Computed values

SrNaSb [#216] | r2SCAN+rVV10 | magnetic moment: 0.00 μB/atom
Sn2Nb2Ta3Ti [#25] | DFT (PBE) | magnetic moment: 0.00 μB/atom